compound, system, functional, remark, vertical 0-to-+1 level measured from the valence band maximum of 4H-SiC [eV], reorganisation energy released in charge state +1 after vertical charge transition from 0 [eV], configuration-coordinate difference ΔQ between the +1 and 0 charge states [amu^½ Å]
interstitial hydrogen near the interfaces of SiO2 on the polar basal faces of 4H-SiC, "1.5 Å into the amorphous SiO2 from interface 2, the C face, (000-1), of 4H-SiC against SiO2, bonded to 2 O at charge +1, bonded to 1 O at charge -1", DFT-HSE06, "one site in one model; a metastable level; the H stays a proton, with its electrons on the stack's own atoms; this method missed its lab check; includes rebonding", 0.28, 1.89, 5.4